the first transition state in the aqueous cleavage of the Ge-Si bond of GeH(SiH3)2-SiH3 (a cluster model of SiGe) by F⁻, 3 further explicit waters, etchant at 1 mol/L, direct path with no adduct; at this point: Ge-F forms, Ge-O forms and Ge-Si breaks
functional: ωB97M-V/SMD//B3LYP-D4
Ge–Si(leaving group) Wiberg bond index: 0.04
central Ge atomic charge (IAO): 0.50 e
q$_{IAO}$(leaving Si): -0.26 e

first transition state in the aqueous cleavage of the Ge-Si bond of Ge(OSiH3)2(SiH3)-SiH3 (a cluster model of SiGe under its native oxide) by HF, 3 further explicit waters, etchant at 1 mol/L, associative path; at this point: Ge-F forms and 2 H transfers
functional: ωB97M-V/SMD//B3LYP-D4
Ge–Si(leaving group) Wiberg bond index: 0.94
central Ge atomic charge (IAO): 0.83 e
q$_{IAO}$(leaving Si): 0.45 e
Wiberg index of the developing Ge···F bond: 0.17